Simulation summary

At the PBE0-D3(BJ) level, the gas-phase reaction NH2Br → NH2 + Br shows a N-L bond length in the reactant (L = leaving ligand, bound through Br) of 1.885 Å, a total Wiberg-Mayer bond index to the leaving ligand of 1.00, a relaxed force constant of the breaking bond of 278 N/m, a net charge on the dissociating ligand in the undissociated reactant from Bader analysis of 0.09 e and an electronic bond dissociation energy without fragment relaxation of 239 kJ/mol.